DFT results

gaseous TaFCl⁻, anion of: chlorofluorotantalum by ωB97M-V//ωB97X-D3(BJ) (remark: a ground state's spin is unsure) → ground-state multiplicity 3
gaseous POF2⁺, cation of: difluorooxophosphorus by ωB97M-V//ωB97X-D3(BJ) → ground-state multiplicity 1